Compound & Symmetry & Case & Theory & Remark & Result \\
\hline
amorphous In-Ga-Zn-O (In:Ga:Zn = 1:1:2) & - & In atom (neighbours O at 2.10, 2.16, 2.18, 2.19, 2.20 and 2.34 Å; nearest metal Zn at 3.11 Å; 3.91 Å from the defect) at interstitial H (charge 0; as H on metal; nearest metals Zn at 1.7 Å, In at 1.8 Å, Zn at 2.7 Å, Ga at 3.3 Å and In at 3.4 Å) & HSE06 on r2SCAN geometries & a learned potential made the glass; the structure isn't a minimum in HSE06; this form is never the stable one in HSE06 & net s spin on the atom (in its PAW sphere) -0.006 electrons; net p spin on the atom (in its PAW sphere) -0.005 electrons; net d spin on the atom (in its PAW sphere) 0.003 electrons \\
P21/c monoclinic phase of HfO$_{2}$ with Gd dopants at 12.5% of cation sites and charge-neutralizing O vacancies at 3.12% of sites & - & Hf$_{28}$Gd$_{4}$O$_{62}$ SQS supercell, one configuration, matched to the polar phase's (001) plane at -2% biaxial strain, own lowest-energy orientation & DFT-LDA & not checked against measurements & shortest edge of the pseudocubic cell 4.923 Å; middle edge of the pseudocubic cell 5.094 Å; longest edge of the pseudocubic cell 5.345 Å \\
initially clean buckled-dimer Si(100)-p(2×2) with 13.5 F atoms added per nm² & - & one impact of a neutral 50 eV Ar atom, incident at 75° from the normal, on a line that passes 1.42 Å from F 0.9 Å above the top and 1.69 Å from F 0.3 Å above the top, slab at 0 K & r2SCAN molecular dynamics & not checked against measurements; one trajectory, not a mean & kinetic energy of the reflected Ar 45.16 eV; share of its energy that the reflected Ar keeps 90.3 %; exit angle of the reflected Ar (from the normal) 82 degrees; scattering angle of the reflected Ar (from its incident direction) 23 degrees \\
adsorbate-free α-Al$_{2}$O$_{3}$(0001) & - & ordered monolayer of the amine C10H6F17N (R-NH2 → RNH2*, R = 1H,1H,2H,2H-perfluorodecyl), coverage 3.41 molecules nm⁻², 2 per surface cell & rev-vdW-DF2 & this kind of calculation missed its lab check; such tilts were far too large & mean tilt of the tails from the surface normal 38 degrees \\
slab model of the orthorhombic Pca21 HfO$_{2}$ (101) surface (free-standing, 8 cation layers) & - & polar axis: c, adsorbed H$_{2}$O: 3 per face, cell area: 36 Å² & r2SCAN+rVV10 & not checked against measurements; it may have no barrier to the lower form; only metastable & mean bond length of O bound to 3 cations (at the polarization's positive face) 2.10 Å; mean Bader charge of O bound to 3 cations (at the polarization's positive face) -1.30 e; mean bond length of OH bound to 1 cation (at the polarization's positive face) 2.10 Å; mean Bader charge of OH bound to 1 cation (at the polarization's positive face) -0.71 e; mean bond length of OH bound to 2 cations (at the polarization's positive face) 2.27 Å; mean Bader charge of OH bound to 2 cations (at the polarization's positive face) -0.70 e \\
monoclinic HfO2(010) between Pt(111) electrodes & - & O atom (bonded to 3 Hf at 2.04 to 2.08 Å; 3.8 Å into the monoclinic HfO2(010) from the electrode's outer plane) in a stack & r2SCAN ΔSCF & atoms' shifts narrowly missed their lab check; one small model of the interface; the oxide's binding energies are probably too high & core-level O 1s binding energy (from the Fermi level, calibrated to one measured line) 529.90 eV \\
hydroxylated m-ZrO$_{2}$($\bar{1}$11) with 4.5 bridging OH/nm² & - & reaction MoCl5 → MoCl4* + Cl* at a full inhibitor layer of (dimethylamino)trimethylsilane (bound by SiMe3(NMe2) + H* → SiC3H9* + C2H7N; 3.0 per nm²), less one molecule per cell,, supercell area of 1.33 nm² & optB88-vdW//r2SCAN+rVV10 & not checked against measurements & transition-state energy (relative to the separated reactants) -1.48 eV; activation barrier (from the adsorbed state) 0.50 eV; shift of the transition-state energy by the inhibitor (inhibited less uninhibited surface, each at its best site) 1.25 eV \\
chlorine-passivated silicon (001) 2×1 surface at −3.0% strain parallel to the surface & - & reaction Ge (second layer) + Si (top layer) → Ge (top layer) + Si (second layer) (direct exchange between the top two layers; the two bonded atoms swap places directly, with no adatom or vacancy to help), surface supercell of 2.22 nm² & r2SCAN+rVV10 & - & zero-point correction to the reaction energy 0.00 eV \\
gaseous GeMe(iPr) & - & name: isopropyl(methyl)germanium & ωB97M-V//ωB97X-D3(BJ) & not checked against measurements & adiabatic ionization energy 7.53 eV \\
a-HfO$_{2}$ on a-SiO$_{2}$ (model 2) & - & model's 3 Hf atoms bonded to five O in the amorphous HfO2 in a stack & PBEsol on HSE06 geometries & atoms' shifts narrowly missed their lab check; one small model of the interface; the frozen core made Hf's shifts 21% too large in test molecules & mean initial-state Hf 4f binding-energy shift (relative to the mean line inside the amorphous HfO2) -0.23 eV; lowest initial-state Hf 4f binding-energy shift (relative to the mean line inside the amorphous HfO2) -0.48 eV; highest initial-state Hf 4f binding-energy shift (relative to the mean line inside the amorphous HfO2) -0.04 eV \\
monolayer NbOCl$_{2}$ in the NbOI$_{2}$ structure & - & at +4% strain along the metal-oxygen chain axis with the other axis held, relaxed from a polar start & HSE06 on r2SCAN+rVV10 geometries & not checked against measurements & calculated band gap 2.23 eV \\
gas-phase dissociative ionization e⁻ + MoCpH(CO) → MoCp(CO) + H⁺ + 2 e⁻ & - & - & r2SCAN-D4//ωB97X-D3(BJ) & not checked against measurements; a ground state's spin is unsure & thermochemical threshold energy at 0 K 16.29 eV \\
thiophene adsorbed on α-cristobalite SiO2(101) with 4.9 single silanols per nm² & - & coverage 0.61 per nm², intact & ωB97M-V//r2SCAN+rVV10 & the same calculation in r2SCAN+rVV10 missed its lab check & adsorption energy (negative if bound) -0.56 eV \\
gas-phase dissociation Si(NH2)(NMe2)3 → Si(NH2)(NMe2)2 + NMe2 & - & - & ωB97M-V//ωB97X-D3(BJ) & not checked against measurements & bond dissociation energy at 0 K 4.31 eV \\
polar dissociation of an isolated Mo(O)H$_{2}$ molecule to Mo(O)H⁺ and H⁻ by electron impact & - & - & CCSD(T)//ωB97X-D3(BJ) & not checked against measurements; some of this molecule's thresholds have a large triples correction & thermochemical threshold energy at 0 K 10.08 eV \\
Si-terminated (10$\bar{1}$1) slab of hexagonal MoSi$_{2}$ with adsorbed cyclic CH(SiCl$_{2}$)CHCHCHCH & - & - & RPBE//rev-vdW-DF2 & the same calculation in rev-vdW-DF2 missed its lab check; some starts fell apart, so it may be short-lived & formation energy (against HCl(g), SiH4(g), CH4(g) and H2(g)) 4.84 eV \\
SiCl(ads) on (Ni,Si)-terminated NiSi(111) with Cl preadsorbed at 3.5 nm⁻² & - & A = 1.16 nm² & rev-vdW-DF2 & this method missed its lab check on clean surfaces & formation energy (against SiH4(g), HCl(g) and H2(g)) -1.57 eV; change in adsorption energy from the clean surface (positive if weaker) 0.31 eV \\
Mo(321): cyclo[CCCH(O)CHCHCH]* → cyclo[CCCCH(O)CHCH]* + H* & - & - & RPBE//rev-vdW-DF2 & - & activation barrier from the adsorbed reactant 1.05 eV \\
HCl-induced splitting of GaCl$_{2}$(H$_{2}$O)-PH$_{2}$ (GaP model cluster) at its Ga–P bond under aqueous conditions & - & route starting with metal binding of the new group, in 1 M pre-associated etchant with 3 extra explicit solvent waters & ωB97M-V/SMD//B3LYP-D4 & this method missed its lab check; in ωB97M-V/SMD it lies below a neighboring minimum, so is no barrier from that side; includes the metal's uptake of water; the metal may hold too few waters & Gibbs energy of the third transition state relative to the separated reactants (Ga-P breaks, 25 °C) -22.6 kJ/mol \\
gaseous Pt(CO)4 & - & name: tetracarbonylplatinum & ωB97M-V without VV10//ωB97X-D3(BJ) & - & dipole moment 0.00 D \\
non-crystalline InGaZnO$_{4}$ & - & O atom (bonded to 1 In, 1 Ga and 2 Zn; 2.50 Å from the defect) at an O vacancy (charge +2; the missing O was bonded to 1 In, 2 Ga and 1 Zn; nearest metals In at 2.3 Å, Zn at 2.3 Å, Ga at 2.4 Å, Ga at 2.7 Å and Ga at 2.9 Å) & r²SCAN & not checked against measurements; a learned potential made the glass; includes a lasting rearrangement of the glass; without the cell's charged background, about 0.2 eV higher per unit of positive charge; with the core hole its sign may differ & initial-state O 1s binding-energy shift (relative to its element's mean in the defect-free film) 0.49 eV; initial-state O 1s binding-energy shift (relative to the same atom without the defect) 0.48 eV \\
polar orthorhombic (Pca21) Hf0.5Zr0.5O2 with Ce on 6.25% of the cation sites & - & (001) film at +3% biaxial strain, one quasi-random Hf15Zr15Ce2O64 cell & r2SCAN+rVV10 & not checked against measurements & mean static permittivity (at fixed strain) 28.4; static permittivity normal to the film (at fixed strain) 29.3; mean optical permittivity 5.02; static permittivity along the long axis a (at fixed strain) 22.3; static permittivity along b (at fixed strain) 33.7; static permittivity along the polar axis c (at fixed strain) 29.3 \\
gas-phase dissociation Ge(OH)(dmap) → Ge(OH) + dmap & - & dmap: 1-dimethylamino-2-propoxo & ωB97M-V//ωB97X-D3(BJ) & not checked against measurements & bond dissociation energy at 0 K 4.45 eV \\
gaseous TiCp2Me⁻ & - & triplet, anion of: bis(cyclopentadienyl)(methyl)titanium & r2SCAN-D4//ωB97X-D3(BJ) & the singlet is spin-contaminated, so the true gap may differ much & electronic energy of the singlet relative to the triplet 0.14 eV \\
gas-phase ion-pair formation e⁻ + Mn(iPr-amd) → Mn⁺ + iPr-amd⁻ + e⁻ & - & iPr-amd: N,N'-diisopropylacetamidinato & B2GP-PLYP-D3(BJ)//ωB97X-D3(BJ) & not checked against measurements & thermochemical threshold energy at 0 K 8.21 eV \\
the aqueous cleavage of the Si-N bond of Si(NHSiH3)(OH)2-NHSiH3 (a cluster model of silicon nitride) by OH⁻ & - & 3 further explicit waters, etchant at 1 mol/L, an alternative to the lowest path found, associative path & r2SCAN-D4/SMD//B3LYP-D4 & this method missed its lab check; ωB97M-V's Si-N barriers are far below those from measured etch rates & Gibbs energy barrier at 25 °C (largest rise from the reactants or any minimum reached first) 64.8 kJ/mol \\
amorphous In-Ga-Zn-O (In:Ga:Zn = 2:1:1) & - & O atom (bonded to 2 In and 2 Ga; to 2 In and 1 Ga without the defect; 3.33 Å from the defect) at an O vacancy (charge 0; the missing O was bonded to 2 In and 2 Zn; nearest metals In at 1.3 Å, In at 1.8 Å, Zn at 2.3 Å, Zn at 2.7 Å and Ga at 3.5 Å) & r²SCAN & such values missed their lab check; a learned potential made the glass; includes a lasting rearrangement of the glass & quadrupole coupling C_Q of ¹⁷O -2.23 MHz; field-gradient asymmetry η 0.51 \\
hydrogenation of the surface acac ligand to Hacac* by CH$_{3}$OH*, leaving CH$_{3}$O*, on Ir(211) & - & Hacac: acetylacetone (enol), acac: acetylacetonate & optB88-vdW//rev-vdW-DF2 & not checked against measurements & reaction energy (each species adsorbed separately) -0.17 eV \\
wurtzite BeO & P6$_{3}$mc, No. 186 & F in an interstitial position & HSE & a lower state may be missing; the host's gap may be too narrow; this method missed its lab check & transition level above valence band (+1/-1) 3.30 eV; transition level below conduction band (+1/-1) 6.26 eV \\
gaseous c-C4H6F2⁺ & - & doublet, cation of: 1,1-difluorocyclobutane & ωB97X-D3(BJ) & - & C-F bond length 1.292 Å; shortest C-C bond length 1.492 Å; longest C-C bond length 1.899 Å; C-H bond length 1.089 Å \\
HfZrO4 & Pc & Ge migration by the interstitial mechanism, an ordered alloy, path: the lowest for long-range travel along one line, charge 0 & HSE & a rival form or path lies close; not checked against measurements & lowest principal value of the saddle's elastic dipole less the ground state's orientation average (positive if it expands the crystal) -16.3 eV; middle principal value of the saddle's elastic dipole less the ground state's orientation average (positive if it expands the crystal) 7.5 eV; highest principal value of the saddle's elastic dipole less the ground state's orientation average (positive if it expands the crystal) 22.7 eV \\
gaseous MoH⁺ & - & quintet, cation of: molybdenum monohydride & ωB97X-D3(BJ) & - & Hirshfeld charge on the Mo atom 1.07 e; Hirshfeld charge on the H atom -0.07 e; Hirshfeld spin population on the Mo atom 4.01; Hirshfeld spin population on the H atom -0.01 \\